Computed values

When CrGaF6 (R-3, No. 148) is calculated with PBEsol, the E_f is -2.62 eV atom⁻¹.

When Mg2AlSi2 (Immm, No. 71) (ε_[010] = +1.6%, uniaxial) is calculated with r²SCAN, the DOS near E_F (about ±0.2 eV) is 0.325 states/eV per atom, the strain-induced change in total energy is 2.602 meV per atom and the applied uniaxial stress (σ > 0 for tension) is 2.456 GPa.

When bcc elemental iron is calculated with r²SCAN, the DOS near E_F (about ±0.2 eV) is 0.755 states/eV per atom, the average v_F is 4.447 10⁵ m/s, the degree of spin polarisation around E_F is -67.17 %, the Hill shear modulus is 66.60 GPa, the Young's modulus (Voigt–Reuss–Hill average) is 178.5 GPa and the elastic constant C11 is 233.4 GPa. Measurements on it find a shear modulus of 82 GPa (α bcc), a Young's modulus of 211.4 GPa (293 K, soft) and a C11 of 230 GPa (α, single crystal, 298 K).

We ran LDA on CsGeS3 (P-1) and found that its directional harmonic mean hole mass ⟨1/m_h*⟩⁻¹ is 1.973 m₀.

We ran SG4 on La2Hg6SiGe (Amm2) (on the lattice of La2Zn6SiGe) and found that its DOS near E_F (about ±0.2 eV) is 0.229 states/eV per atom.

We ran MGGAC on Ca4N2BrI (R-3m, No. 166) (remark: doubtful) and found that its directional harmonic mean hole mass ⟨1/m_h*⟩⁻¹ is 1.147 m₀.

When Sc4RhPt2Pd (R-3m) is calculated with MACE-MPA-0 (machine-learned potential), the elastic constant C44 is 35.46 GPa, the VRH Poisson's ratio is 0.357, the v_L (polycrystal) is 4.424 km s⁻¹, the aggregate shear-wave velocity V_S is 2.083 km s⁻¹ and the elastic Debye temperature θ_D is 268.1 K.

When SrCd6ZnAg3 (Amm2, No. 38) is calculated with r²SCAN, the lattice parameter a is 4.559 Å, the unit-cell parameter b is 7.935 Å, the lattice constant c is 13.41 Å, the crystallographic density D_x is 7.883 g cm⁻³, the mean NN distance is 2.825 Å and the minimum first-shell distance around Cd is 2.735 Å.

When Ca2PdAu3Al2 (P3m1, No. 156) is calculated with vdW-DF3-opt2 (remark: doubtful: it includes the strain energy of another functional's geometry), the E_f is -0.71 eV atom⁻¹.

When GeSi2 (P-3m1, No. 164) (+2.4% (0001) biaxial strain, out-of-plane dimension fixed) is calculated with r2SCAN0, the calculated E_gap is 1.55 eV.

We ran DD-PBE0 on Ba3SiS4O (R3m, No. 160) (pressurized to 0.5 GPa) and found that its calculated lowest direct band-gap energy E_dir is 4.533 eV.

When Pd3In2Sn3 (R-3m, No. 166) is calculated with optB88-vdW, the DOS near E_F (about ±0.2 eV) is 0.373 states/eV per atom.